2H-MoTe2 (P63/mmc), I on Te's site, in the growth that favours it most
functional: r2SCAN+rVV10 with HSE06 band edges
formation energy with Fermi level at valence band top (charge +1): 0.94 eV
formation energy with Fermi level at valence band top (charge 0): 1.90 eV
formation energy with Fermi level at valence band top (charge -1): 3.48 eV

Sr3B6O11F2 (P21), vacant boron site, site 2a at 0.1 0.86 0.94, in the growth that favours it most
functional: r2SCAN with HSE06 band edges
formation energy with Fermi level at valence band top (charge +3): 1.91 eV
formation energy with Fermi level at valence band top (charge +2): 1.78 eV
formation energy with Fermi level at valence band top (charge +1): 2.71 eV
formation energy with Fermi level at valence band top (charge 0): 4.82 eV
formation energy with Fermi level at valence band top (charge -2): 9.61 eV
formation energy with Fermi level at valence band top (charge -3): 12.56 eV

BeZn3Se4 (I-42m), selenium on the zinc site, site 4d at 0 0.5 0.25
functional: r2SCAN with HSE06 band edges
remark: further charges may be stable
emission width at 300 K (hole capture at charge -1): 0.52 eV

ZnTbCsSe3 (Cmcm), vacant selenium site, site 8f at 0 0.38 0.56
functional: DFT-HSE06
remark: further charges may be stable; 4f levels left out
transition level above valence band (+2/+1): 1.31 eV
transition level below conduction band (+2/+1): 1.67 eV
transition level above valence band (+1/0): 1.34 eV
transition level below conduction band (+1/0): 1.64 eV

PdP2 (C2/c), (100) surface, ending in P over Pd, from the bulk band edges
functional: DFT-HSE06
electron affinity: 4.60 eV

GaCd2AgSe4 (I-42m), vacant silver site
functional: DD-RSH-CAM
remark: further charges may be stable
transition level above valence band (+1/-1): 0.25 eV
transition level below conduction band (+1/-1): 1.69 eV

olivine-type SnMg2S4, interstitial sulfur
functional: r2SCAN with HSE06 band edges
remark: further charges may be stable
unpaired electrons (charge +2): 0.00
unpaired electrons (charge 0): 0.00
unpaired electrons (charge -1): 1
unpaired electrons (charge -2): 0.00

C4H13N3NiO6V2 (P-1)
functional: DFT-HSE06
computed layer band gap: 3.17 eV

(10-11) SrBaAs2 surface (P-62m), terminated by half a plane of Sr, with BaAs beneath, from the bulk band edges
functional: r2SCAN+rVV10
ionization potential: 2.94 eV

Ga6Sr5O14 (P21/c), fluorine substituting for oxygen, site 4e at 0.11 0.72 0.91
functional: r2SCAN with HSE06 band edges
unpaired electrons (charge +1): 0.00
unpaired electrons (charge 0): 1
unpaired electrons (charge -1): 0.00

BiNiO3 (P-1), (-112) surface, ending in 2 O over 2 O and O
functional: r2SCAN+U
outer atoms move out from slab middle (O): -0.26 Å

(111) Ga3OsTb surface (Pm-3m), terminated by 3 Tb, with 3 Ga beneath
functional: DFT-r2SCAN
work function: 2.68 eV

α-gallium nitride, zirconium substituting for gallium
functional: DFT-HSE06
remark: shallow levels aren't counted
only stable charge: 1 e

Zn2HgS3 (Fdd2), hydrogen interstitial, in the growth that favours it most
functional: r2SCAN with HSE06 band edges
remark: further charges may be stable
formation energy with Fermi level in mid gap: 1.17 eV

(0001) Mo3Se4S2 surface (P3m1), Se-terminated, with Mo, Se, Se, Mo, Se and S beneath, from the bulk band edges
functional: DFT-HSE06
ionization potential: 5.49 eV

(110) Ag2GeS3 surface (Cmc21), GeS2-terminated, with Ag beneath, from the bulk band edges
functional: DFT-r2SCAN
ionization potential: 5.87 eV